First-principles data

rock-salt LaSb (Fm-3m)
functional: a learned potential, quasi-harmonic to first order, on a structure that the potential relaxed and DFT didn't
axial thermal expansivity (1/c)(dc/dT) at 300 K from an ML potential: 9.8 ppm/°C

ZrHf₂Si₂ (Pmc2₁)
functional: a learned potential, quasi-harmonic to first order, on a structure that the potential relaxed and DFT didn't
axial thermal expansivity (1/c)(dc/dT) at 300 K from an ML potential: 6.3 ppm/°C

ZrSiO4 (I41/amd)
functional: a learned potential, quasi-harmonic to first order, on a structure that the potential relaxed and DFT didn't
axial thermal expansivity (1/c)(dc/dT) at 300 K from an ML potential: 4.1 ppm/°C
measured: linear thermal expansion coefficient = 4.7 10⁻⁶/K (zircon, along c, 298 to 873 K)